Simulation summary

Crystal & Symmetry & Method & Remark & ΔH_mix relative to Y2AlN3 (Immm) and Y2GaN3 (Immm) [meV per atom] \\
\hline
Y4AlGaN6 & C2/m & r2SCAN meta-GGA & doubtful: the cell and its end members may not have kept one structure & -7.691 \\